First-principles data

rev-vdW-DF2 with HSE06 band edges run on cubic CdMg₃Te₄ (P4̄3m), Li on the Cd site, atomically ordered alloy, each species in equilibrium with its pure elemental phase (remark: not checked against measurements) finished: energy of defect formation with the Fermi level at the gap centre = -0.58 eV, defect charge state q (E_F at midgap) = -1 e
DFT-PBEsol run on hydroxylated m-HfO₂(1̄11) with 2.3 terminal and 2.3 bridging OH groups per nm², band of the bend of OH bonded to two Hf (the 4th highest in wavenumber of 4 such; one mode per cell) at the reacting site after the step O-H* + SiH3(NSi2H6) → O-SiH3* + disilazane, supercell cross-section 1.3 nm² (remark: not checked against measurements; the product may have lower forms) finished: IR intensity per cell with the field normal to the surface = 12 km/mol
HSE06 on r2SCAN+rVV10 geometries run on HfO₂:Lu (Pca2₁, 6.25% cation-site substitution, 1.56% of O sites vacant for charge balance), Hf₃₀Lu₂O₆₃ SQS supercell, one configuration, matched to the polar phase's (111) plane at +2% biaxial strain, own lowest-energy orientation (remark: not checked against measurements) finished: theoretical VBM–CBM gap (counting any defect levels) = 5.0 eV
DFT (r2SCAN) run on non-crystalline In-Zn oxide of metal composition In:Zn = 1:2, O atom (bonded to 2 In and 1 Zn; 3.36 Å from the defect) at an O vacancy holding two H (charge 0; as two H on metals; the missing O was bonded to 1 In and 3 Zn; nearest metals Zn at 1.8 Å, In at 1.8 Å, Zn at 2.2 Å, Zn at 2.7 Å and In at 3.2 Å) (remark: not checked against measurements; a learned potential made the glass; with the core hole its sign may differ) finished: O 1s binding energy shift in the initial-state approximation, relative to the O mean in the pristine film = -1.02 eV, defect-induced initial-state shift in the O 1s binding energy of the same atom = -0.32 eV
harmonic transition-state theory on RPBE//rev-vdW-DF2 run on the reaction Ru(PhEt)(chd)* + O* → Ru(cyclo[CH2CHCHCHCHCH])(PhEt)* + OH* on Ru(10-11), PhEt: ethylbenzene, chd: 1,3-cyclohexadiene (remark: an adsorbate's ring lies on the surface, and has nearly left its metal; a lower path, on which other bonds change too, may exist) finished: 300 °C reverse rate constant per site at unit coverages, log10(k/s⁻¹) = -19.2
DFT-PBEsol run on Ca+Ta co-substituted Hf₀.₅Zr₀.₅O₂ with the tetragonal P42/nmc structure (cation-site fractions: 6.25% Ca, 12.5% Ta), stress-free, Hf₁₃Zr₁₃Ta₄Ca₂O₆₄ SQS supercell, one configuration (remark: not checked against measurements; the tetragonal cell is distorted, and is tetragonal only on average) finished: theoretical VBM–CBM gap (counting any defect levels) = 3.9 eV
DD-r2SCAN run on ZB GaAs, Zr on the Ga site, lowest-energy configuration for each charge state finished: transition level ε(+1/0) measured from the VBM = 1.04 eV, dε(+1/0)/dP, referenced to the VBM = -4 meV/GPa, pressure coefficient of the depth of the (+1/0) charge transition level below the conduction band edge = 118 meV/GPa
PBEsol on HSE06 geometries run on wurtzite AlN, Ga on the Al site neighboring Zr on the Al site, q = 0, S = 1/2, approximate Cs symmetry finished: total spin-up minus spin-down population of the Al atoms = 0.21 electrons, total spin-up minus spin-down population of the Ga atoms = 0.02 electrons, total spin-up minus spin-down population of the N atoms = 0.25 electrons, total spin-up minus spin-down population of the Zr atoms = 0.52 electrons
DFT (r2SCAN) run on amorphous In-Ga-Zn oxide (In:Ga:Zn = 10:1:1), In atom (bonded to 5 O; 3.05 Å from the defect) at an O vacancy holding two H (charge 0; as two H on metals; the missing O was bonded to 3 In and 1 Ga; nearest metals Ga at 1.8 Å, In at 2.3 Å, In at 2.4 Å, In at 2.5 Å and In at 3.6 Å) (remark: not checked against measurements; a learned potential made the glass; includes a lasting rearrangement of the glass; with the core hole its sign may differ) finished: In 1s binding energy shift in the initial-state approximation, relative to the In mean in the pristine film = -0.08 eV, defect-induced initial-state shift in the In 1s binding energy of the same atom = 0.09 eV
r2SCAN+rVV10 run on cation–anion codoped Pca2₁ HfO₂ (La on 6.25% of cation sites, H on 3.12% of anion sites), zero stress, single Hf₃₀La₂O₆₂H₂ SQS cell, homogeneous polarization switching with polar and spacer layers interchanged (remark: this method missed its lab check; real films switch at far lower fields) finished: forward-switching intrinsic E_c, from the steepest gradient of the energy–polarization path = 16.0 MV/cm, intrinsic coercive field from max. dE/dP along the path, backward switching = 11.5 MV/cm
PBEsol on HSE06 geometries run on hexagonal La2O3 (P-3m1), Al on La's site next to N on O's site, charge +2, spin 1/2, on the O site with 4 La at a mean 2.39 Å, about C1 symmetry, nucleus: Al with 3 O at 1.78 Å and 1 N at 1.94 Å, part of the defect, 1.94 Å from the atom with the most spin (remark: the isotropic part lacks core polarization) finished: isotropic component of the aluminum-27 hyperfine interaction = -21.8 MHz, b(²⁷Al) = (A_∥ − A_iso)/2 = 1.47 MHz
hybrid DFT (HSE06) run on LaCu2Si2 (I4/mmm) (remark: not checked against measurements) finished: S_F, summed over both spins = 20.1 Å⁻², mean Fermi velocity v_F = 9.26 ×10⁵ m/s, electronic density of states at the Fermi energy, N(E_F) = 0.242 states/(eV atom)
DD-PBE0 on HSE06 geometries run on B4 ZnO, Cu on the Zn site neighboring Ga on the Zn site, charge +1, spin 1/2, about C1 symmetry, nucleus: O with 1 Ga at 1.84 Å, 2 Zn at 2.01 Å and 1 Cu at 2.20 Å, 2.2 Å from the atom with the most spin finished: ¹⁷O isotropic hyperfine coupling constant = 2.08 MHz, uniaxial hyperfine constant b of the oxygen-17 nucleus (A∥ = a + 2b) = 0.56 MHz, quadrupolar coupling constant χ of oxygen-17 = -2.68 MHz, local spin population from Voronoi analysis = 0.000 electrons
r2SCAN on r2SCAN+rVV10 geometries run on a free-standing (001) film of 6 cation layers cut from monoclinic (P21/c) ZrO2, 2×1 cell, bare, doped with 2 Ga for Zr and 1 O vacancy per 54 Å² cell, dopants in the outermost cation layer (remark: not checked against measurements) finished: dopant solution energy per Ga atom, β-Ga₂O₃ consumed and monoclinic ZrO₂ released = 0.000 eV per Ga, change in vacuum-level discontinuity on dopant incorporation (surface near the dopants minus remote surface) = -0.03 eV
r2SCAN+rVV10 run on a shorted capacitor of polar (Pca21) Hf0.5Zr0.5O2 (111) between Rh(111) electrodes, 6 cation planes thick, ordered alloy, fcc Rh strained to fit the film, abrupt single-domain model, polarization counted from cubic fluorite, polarized from bottom to top, with one O vacancy just under cation plane 6 from the bottom (by its place in the cubic fluorite), on a site that is fourfold in the bulk, one per 45 Å², neutral cell, planes counted from the interface that the polarization points away from (remark: not checked against measurements) finished: mean net Bader charge on the cations of cation layer 1 = 2.59 e, mean net Bader charge on the cations of cation layer 2 = 2.67 e, mean net Bader charge on the cations of cation layer 3 = 2.67 e, mean net Bader charge on the cations of cation layer 4 = 2.67 e, mean net Bader charge on the cations of cation layer 5 = 2.66 e, mean net Bader charge on the cations of cation layer 6 = 2.40 e
r2SCAN on r2SCAN+rVV10 geometries run on pristine Ti(0001), surface Ti atom (bonded to H and 9 Ti, and to O of the adsorbate; 0.1 Å above the adsorbate-free surface's top heavy atom; one of 2 alike) beside reacted iPrOH (split into C3H7O (on Ti) and H (on Ti)), adsorption density 0.84 nm⁻² (remark: other products may be lower) finished: ground-state Bader charge of Ti = 0.52 e, Bader charge on core-ionised Ti, counting the hole's positive charge = -0.18 e
optB88-vdW//rev-vdW-DF2 run on bond scission in Al(CH₃)₃* to give Al(CH₃)₂* and CH₃* on Al-terminated RuAl(100) with a pre-existing F adlayer of 13.0 atoms per nm², cell cross-section 1.07 nm^2 (remark: the same calculation in rev-vdW-DF2 missed its lab check on clean surfaces' barriers; the surface itself rearranges; the layer rearranges into a higher form than its reference, and a lower one may exist; an earlier saddle may be higher) finished: forward barrier E_a,fwd, referenced to the adsorbed reactant = 0.20 eV, E_a,rev (from separately adsorbed products) = 1.11 eV
RPBE at r2SCAN's lattice run on zinc-blende BAs, As vacancy defect neighboring an interstitial H atom, charge +1, C3v symmetry, local vibrational mode: the highest of 3 found about its light atoms, mainly a stretch of B-H finished: vibrational wavenumber in the harmonic approximation using a cell with 64 sites and a single k point = 2424 1/cm
r2SCAN + Kubo-Greenwood on PBEsol geometries run on cubic Ir (Fm3̄m), randomly distributed substitutional As on Ir sites, N_defects/N_sites = 2.9/100, static ions, directional average (remark: spin-orbit coupling, which is left out, would probably raise it) finished: ρ_res = 14.4 μΩ cm, specific residual resistivity of the defects ρ_0/c = 5.0 μΩ cm per % of sites
LAK on r2SCAN geometries run on non-crystalline Ga-Zn oxide of metal composition Ga:Zn = 5:1, O atom (bonded to 3 Ga; 2.61 Å from the defect) (the lower in coupling of 2 such) at an O vacancy holding two H (charge +2; as one H on metal and a hydroxyl; the missing O was bonded to 3 Ga; nearest metals Ga at 1.9 Å, Ga at 2.0 Å, Ga at 2.1 Å, Zn at 3.0 Å and Ga at 3.1 Å) (remark: such values missed their lab check; a learned potential made the glass) finished: ¹⁷O C_Q = 4.57 MHz
DFT-PBEsol run on bare buckled-dimer Si(100)-p(2×2) surface, band of the rock of CH3 bonded to Si (the 3rd highest in wavenumber of 3 such; one mode per cell) at the reacting site after the step SiMe3(NMe2) → SiMe3* + NMe2*, supercell cross-section 1.2 nm² (remark: not checked against measurements; the product may have lower forms; rough, from few k-points) finished: in-plane IR intensity per cell (x + y) = 2.2 km/mol
DFT (r2SCAN) run on GaP:Ge (F-43m, N_Ge = 3.9×10²⁰ cm⁻³, 1.56% of P sites), neutral dopants on a regular lattice, r2SCAN cell of the dopant-free crystal, SOC off (remark: not checked against measurements; one dopant per cell can't show mixed charge states) finished: free-hole-to-acceptor ratio p/N_A = 1
DFT (r2SCAN) run on beta-Si₃N₄ (P6₃/m), Al on the Si site neighboring Ti on the Si site, charge -1, atom: Ti with 4 N at 1.83 to 1.90 Å, part of the defect finished: ground-state Bader charge of Ti = 2.03 e
optB88-vdW//rev-vdW-DF2 run on reaction NiCp(NO)* → Ni(NO)* + (Cp)* on Al/Ni-terminated NiAl(110) precovered with 4.3 C2H5 per nm², cell cross-section 0.94 nm^2 (remark: the same calculation in rev-vdW-DF2 missed its lab check on clean surfaces' barriers; the layer rearranges into a higher form than its reference, and a lower one may exist; a lower path may have been missed; only an estimate, as no saddle converged) finished: forward barrier E_a,fwd, referenced to the adsorbed reactant = 2.08 eV, saddle-point energy with respect to the gaseous reactant = 0.44 eV